First-principles data

Calculations on LaNiIrGe2 (space group I-4m2) with r²SCAN yield a product of resistivity and electron mean free path along the least favourable axis of 23.6 ×10⁻¹⁶ Ω m² and a current spin polarization of 13 %.
With r²SCAN+U+rVV10, we obtain for K2MnSnCl6 (space group P-1, no. 2) a formation energy per atom of -1.72 eV per atom.
Calculations on MgNi3As2 (space group C2/m, no. 12) with r²SCAN yield an interband part of Im ε(ω) at a photon energy of 0.5 eV of 67, an interband part of Im ε(ω) at a photon energy of 0.75 eV of 50, an interband part of Im ε(ω) at a photon energy of 1 eV of 33, an interband part of Im ε(ω) at a photon energy of 1.25 eV of 28, an interband part of Im ε(ω) at a photon energy of 1.5 eV of 20 and an interband part of Im ε(ω) at a photon energy of 2 eV of 16.
With r²SCAN, we obtain for K2Y2NpO6 (space group C2/m, no. 12) an electron effective mass m* of 10.00 mₑ.
With r²SCAN shifted to the HSE06 gap + SOC, we obtain for C10H18O4Pb (space group P-1, no. 2) a direct-transition absorption onset at α = 1 × 10⁴ cm⁻¹ of 5.37 eV, a computed absorption onset relative to the band gap of 0.07 eV, a direct-transition absorption onset at α = 10 × 10⁴ cm⁻¹ of 5.52 eV, a direct-transition absorption coefficient α(589 nm) of 0.00 per μm and an ideal PCE at 0.5 μm absorber thickness (direct transitions only) of 0.0 %.
With r²SCAN, we obtain for Ca2Cu3ZnGa4 (space group P-4m2, no. 115) a R at λ = 450 nm of 62 %, a R at λ = 550 nm of 72 %, a R at λ = 633 nm of 71 % and a R at λ = 650 nm of 70 %.
Calculations on SrYNi2P2 (space group P63/mmc, no. 194) with r²SCAN yield an interband ε2 averaged over 800–2500 nm of 20.
Calculations on Be3Fe4Si3O12Se (space group P2, no. 3) with r²SCAN+U shifted to the HSE06 gap yield a direct-transition absorption onset at α = 1 × 10⁴ cm⁻¹ of 3.79 eV, a computed absorption onset relative to the band gap of 0.10 eV, a direct-transition absorption onset at α = 10 × 10⁴ cm⁻¹ of 4.21 eV, a direct-transition absorption coefficient α(589 nm) of 0.00 per μm and an ideal PCE at 0.5 μm absorber thickness (direct transitions only) of 0.3 %.
Calculations on FrBrCl3 (space group P1, no. 1) with r²SCAN+rVV10 yield an electron occupation of the 4p subshell per bromine atom of 4.9, an occupied Br 4p band centre relative to the VBM of -2.00 eV, an electron occupation of the 3p subshell per chlorine atom of 5.3 and an occupied Cl 3p band centre relative to the VBM of -1.78 eV.
Calculations on MnNbSe4 (space group P2/m, no. 10) with r²SCAN+rVV10 yield a second-order elastic constant C46 of 4.7 GPa.
Calculations on C6H14MgN8O14 (space group P-1) with r²SCAN+rVV10 yield a formation energy relative to the convex hull of 464 meV atom⁻¹, a cohesive energy (E_coh) of 4.26 eV per atom and a density ρ of 1.84 g/cc.
With r²SCAN, we obtain for CsK5O (space group C2/c, no. 15) an O NQCC (absolute value) of 0.646 MHz and an O NQR frequency ν_NQR (highest line) of 0.191 MHz.
Calculations on K2NaBiBr6 (space group P21/c, no. 14) with HSE06 yield a computed band gap Eg of 4.23 eV.
With HSE06, we obtain for NaUGeO5 (space group C2/c, no. 15) a computed smallest direct gap of 3.91 eV.
Calculations on HfCoSi2 (space group Immm, no. 71) with r²SCAN yield a color coordinate L* of 75, a CIELAB red-green coordinate a* of -3, a CIELAB b* (+ yellow, − blue) of 1 and a metric chroma C*ab of 3.
Calculations on Mg5Ag4Ga4 (space group I4/m) with r²SCAN yield a σ_abs/V for a small spherical nanoparticle in water at λ = 400–700 nm of 7.7 μm²/μm³ and a σ_abs/V for a small spherical nanoparticle in water at λ = 700–1350 nm of 2.0 μm²/μm³.
With r²SCAN, we obtain for Li2EuGeS4 (space group I-42m, no. 121) an effective mass of conduction electrons within the a–b plane of 0.52 mₑ and a me*[001] of 0.42 mₑ.
Calculations on Rb2Sc2TiS6 (space group C2/m, no. 12) with r²SCAN+rVV10 yield a me* along b of 1.0 mₑ, an electron effective mass in a direction tilted 5 degrees from the a axis of 1.3 mₑ and a me* at 5° from the ab-plane normal of 4.8 mₑ.
Calculations on La2Au3Al (space group Pmm2, no. 25) with r²SCAN yield a product of resistivity and electron mean free path along the least favourable axis of 25.3 ×10⁻¹⁶ Ω m².
With r²SCAN+U, we obtain for NaMnMoF6 (space group P-31c, no. 163) a Bader volume averaged over Na sites of 8.5 Å³, a Bader volume averaged over Mn sites of 10.4 Å³, a Bader volume averaged over Mo sites of 13.3 Å³ and a Bader volume averaged over F sites of 15.4 Å³.
With r²SCAN+U, we obtain for FeBrO2 (space group P2/c, no. 13) a formation energy relative to the convex hull of 258 meV atom⁻¹ and a density ρ of 5.25 g/cc.
With r²SCAN, we obtain for NiRh4Pd (space group P4/mmm, no. 123) a σ_abs/V for a small spherical nanoparticle in water at λ = 400–700 nm of 8.0 μm²/μm³ and a σ_abs/V for a small spherical nanoparticle in water at λ = 700–1350 nm of 1.8 μm²/μm³.
With r²SCAN, we obtain for VW5Ir6 (space group Immm) a shear elastic modulus of 194 GPa, a Young's modulus E of 491 GPa, a transverse contraction ratio of 0.27, a density ρ of 20 g/cc, an incompressibility K of 349 GPa and a universal elastic anisotropy (AU) of 0.77.
Calculations on Sr2Pb2CuFeO6 (space group Pnc2, no. 30) with r²SCAN+U yield a VB1–VB2 splitting in the spin channel of the VBM of 0.00 eV.